DFT results

Compound	Symmetry	Case	Theory	Remark	Result
WAl	-	slab cut parallel to the (001) plane, about 11 Å thick, with Ga for the outermost Al	DFT-PBEsol	-	mean distance to the nearest neighbour 2.657 Å; height between the outermost atoms 9.517 Å; distance from a replaced site to the nearest atom of the rest of the film 2.732 Å
hexagonal In2Se	P6_3/mmc, #194	(0001) slab, 22.5 Å film	DFT-r2SCAN	-	mean distance to the nearest neighbour 2.975 Å; distance between the film's outermost nuclei 20.60 Å; shortest distance between two atoms 2.962 Å
orthorhombic ordered Mg0.5Zn0.5O	Pmmn, #59	(100) slab, 7.5 Å film	DFT-PBEsol	-	mean distance to the nearest neighbour 2.046 Å; distance between the film's outermost nuclei 5.961 Å; shortest distance between two atoms 2.021 Å
monoclinic Sc6GeTe5	C2/m, #12	(100) slab, 10.0 Å film	DFT-r2SCAN	-	mean distance to the nearest neighbour 2.748 Å; distance between the film's outermost nuclei 9.143 Å; shortest distance between two atoms 2.563 Å
orthorhombic ZnSe	Pmmn, #59	(010) slab, 12.3 Å film	DFT-HSE06	-	mean distance to the nearest neighbour 2.441 Å; distance between the film's outermost nuclei 10.36 Å; shortest distance between two atoms 2.403 Å
MnFe2CoNi2	P4/mmm	(110) surface, 5.2 Å film	DFT-PBEsol	-	mean distance to the nearest neighbour 2.445 Å; distance between the film's outermost nuclei 4.074 Å; shortest distance between two atoms 2.415 Å
orthorhombic InNiO3	Pnma, #62	(001) slab, 5.1 Å film	DFT-r2SCAN	-	mean distance to the nearest neighbour 1.923 Å; distance between the film's outermost nuclei 4.159 Å; shortest distance between two atoms 1.844 Å
Ti5TaN6	C2/m	(010) surface, 4.5 Å film	DFT-r2SCAN	-	mean distance to the nearest neighbour 2.058 Å; distance between the film's outermost nuclei 2.958 Å; shortest distance between two atoms 2.011 Å
HfTaS2Se2	Cm	sheet, 2 layers	r2SCAN+D3(BJ)	-	mean distance to the nearest neighbour 2.526 Å; height between the outermost atoms 9.173 Å; mean spacing of the layers 6.074 Å
AuSn2Sb	R3m	(11-20) surface, 6.2 Å film	DFT-r2SCAN	-	mean distance to the nearest neighbour 2.762 Å; distance between the film's outermost nuclei 4.735 Å; shortest distance between two atoms 2.676 Å
monoclinic Ge3S2I2	C2/m, #12	nanosheet, 1 layer	r2SCAN+rVV10	-	mean distance to the nearest neighbour 2.577 Å; height between the outermost atoms 5.558 Å; lattice constant a 4.001 Å; lattice constant b 12.40 Å
La8PtAu2	-	(110) film, about 10 Å thick (on the ordered crystal's own axes), with Lu for the outermost La	DFT-PBEsol	-	mean distance to the nearest neighbour 2.930 Å; height between the outermost atoms 8.973 Å; distance from a replaced site to the nearest atom of the rest of the film 2.669 Å
tetragonal YNi2Cu4	I4/mmm, #139	(101) slab, 7.6 Å film	DFT-r2SCAN	-	mean distance to the nearest neighbour 2.411 Å; distance between the film's outermost nuclei 6.056 Å; shortest distance between two atoms 2.334 Å
Zr5Fe4Co	P4/mmm	(110) surface, 6.6 Å film	DFT-r2SCAN	-	mean distance to the nearest neighbour 2.716 Å; distance between the film's outermost nuclei 4.696 Å; shortest distance between two atoms 2.579 Å
Mn5ZnGa4	P4/mmm	(101) surface, 7.9 Å film	DFT-r2SCAN	-	mean distance to the nearest neighbour 2.653 Å; distance between the film's outermost nuclei 7.640 Å; shortest distance between two atoms 2.626 Å
rhombohedral TaVCrC2	R3m, #160	(11-20) slab, 5.9 Å film	DFT-PBEsol	-	mean distance to the nearest neighbour 1.961 Å; distance between the film's outermost nuclei 4.575 Å; shortest distance between two atoms 1.831 Å
orthorhombic In3P2Sb	Cmc2_1, #36	(110) slab, 8.4 Å film	DFT-HSE06	-	mean distance to the nearest neighbour 2.566 Å; distance between the film's outermost nuclei 7.789 Å; shortest distance between two atoms 2.486 Å
CdI2-type HfSe2	-	nanosheet, 4 layers	r2SCAN+D3(BJ)	-	mean distance to the nearest neighbour 2.663 Å; height between the outermost atoms 21.73 Å; mean spacing of the layers 6.207 Å
SrNi4Sn2	I4/mcm	(101) surface, 13.7 Å film	DFT-r2SCAN	-	mean distance to the nearest neighbour 2.547 Å; distance between the film's outermost nuclei 12.75 Å; shortest distance between two atoms 2.299 Å
rhombohedral KTaO3	R-3, #148	(10-11) slab, 13.6 Å film	DFT-HSE06	-	mean distance to the nearest neighbour 2.056 Å; distance between the film's outermost nuclei 13.42 Å; shortest distance between two atoms 1.778 Å
VSn2S5Se	Cm	sheet, 2 layers	rVV10	-	mean distance to the nearest neighbour 2.495 Å; height between the outermost atoms 9.263 Å; mean spacing of the layers 5.787 Å
Ca3PdCu	-	slab cut parallel to the (010) plane, about 8 Å thick (on the ordered crystal's own axes), with Sr for the outermost Ca	DFT-PBEsol	-	mean distance to the nearest neighbour 2.788 Å; height between the outermost atoms 7.526 Å; distance from a replaced site to the nearest atom of the rest of the film 3.026 Å
Y3PTe2	-	slab cut parallel to the (10-10) plane, about 11 Å thick (on the ordered crystal's own axes), with S for the outermost Te	DFT-PBEsol	-	mean distance to the nearest neighbour 2.761 Å; height between the outermost atoms 8.919 Å; distance from a replaced site to the nearest atom of the rest of the film 2.590 Å
orthorhombic Y2IrSi	Amm2, #38	(010) slab, 4.1 Å film	DFT-r2SCAN	-	mean distance to the nearest neighbour 2.572 Å; distance between the film's outermost nuclei 2.440 Å; shortest distance between two atoms 2.350 Å
orthorhombic Ga5PAs3Sb	Imm2, #44	(010) slab, 6.1 Å film	DFT-r2SCAN	-	mean distance to the nearest neighbour 2.440 Å; distance between the film's outermost nuclei 4.853 Å; shortest distance between two atoms 2.348 Å
tetragonal CuZn2Al	I4/mmm, #139	(100) slab, 7.5 Å film	DFT-r2SCAN	-	mean distance to the nearest neighbour 2.593 Å; distance between the film's outermost nuclei 5.841 Å; shortest distance between two atoms 2.486 Å
monoclinic HfO2	P21/c	(100) surface, 5.0 Å film	DFT-HSE06	-	mean distance to the nearest neighbour 1.988 Å; distance between the film's outermost nuclei 4.180 Å; shortest distance between two atoms 1.928 Å
L21 MnCu2Al	-	(110) slab, 6.2 Å film	DFT-PBEsol	-	mean distance to the nearest neighbour 2.514 Å; distance between the film's outermost nuclei 4.168 Å; shortest distance between two atoms 2.501 Å
LaNbO4	P2/c	(010) surface, 5.7 Å film	DFT-HSE06	-	mean distance to the nearest neighbour 1.914 Å; distance between the film's outermost nuclei 4.732 Å; shortest distance between two atoms 1.809 Å
GaAl4AsSb4	Imm2	(100) surface, 6.4 Å film	DFT-HSE06	-	mean distance to the nearest neighbour 2.576 Å; distance between the film's outermost nuclei 4.896 Å; shortest distance between two atoms 2.429 Å
hexagonal Mg3Rh2NiIn3	P-62m, #189	(10-10) slab, 6.5 Å film	DFT-r2SCAN	-	mean distance to the nearest neighbour 2.664 Å; distance between the film's outermost nuclei 5.159 Å; shortest distance between two atoms 2.639 Å
tetragonal PbCdZn2Se4	I-4, #82	(100) slab, 12.2 Å film	DFT-HSE06	doubtful: the cells may differ in a second way, such as a distortion that only some of them made, so their differences needn't come from the stated change	mean distance to the nearest neighbour 2.489 Å; distance between the film's outermost nuclei 11.88 Å; shortest distance between two atoms 2.310 Å